{"compound": "cubic GeSn5N8", "space_group": "No. 216", "system": "+3% [001] uniaxial strain", "method": "SCAN", "remark": "doubtful", "direction-averaged hole mass mh (harmonic mean) [m_0]": 0.760}